Simulation summary

We ran r2SCAN+rVV10 on CdSn5O6 (Pmm2) and found that its density of states within about 0.4 eV of the Fermi energy is 0.114 states/eV per atom.
We ran LDA on neutral antisite carbon on the nitrogen sublattice (C(N)) in trigonal Al₂CNZr₄ (#164) (32-atom cell, from the pure elements) (remark: doubtful: it includes the strain energy of another functional's geometry) and found that its defect formation energy is 2.35 eV.
When trigonal Hf₂S₃Se₃Zr (#156) is calculated with PBE+D3(BJ), the VRH shear modulus G is 27.35 GPa, the aggregate Young's modulus Y (VRH) is 66.28 GPa, the elastic modulus C11 is 130.4 GPa and the elastic modulus C12 is 25.56 GPa.
We ran WC on the (001) surface of InGaBi2 (P-4m2) (4.8 Å film) (remark: doubtful: it includes the strain energy of another functional's geometry) and found that its surface energy γ is 0.35 J/m².
We ran GGA-PBE on the (11-20) trigonal GaInSb₂ surface (#156) (8.9 Å film) and found that its electron affinity (EA) is 3.61 eV.
We ran GGA-PBEsol on Au substituting for Hg (site 2 of 3) in MgCd2Hg3Te6 (P3m1) (16.7% Au) and found that its calculated energy gap between occupied and unoccupied states is 0.000 eV.
When monoclinic CdMg₈O₁₀Zn (#10) is calculated with MACE-MPA-0 (machine-learned potential), the VRH shear modulus G is 87.69 GPa, the aggregate Young's modulus Y (VRH) is 219.7 GPa, the highest zone-center phonon frequency of the computed cell is 579.6 1/cm and the mixing enthalpy with respect to R-3m Mg₄CdO₅ and R-3m Mg₄ZnO₅ is 9.633 meV atom⁻¹.
When the (110) surface of RhCoAl2 (P4/mmm) (4.2 Å film) is calculated with WC, the total magnetic moment per atom is 0.20 μB/atom.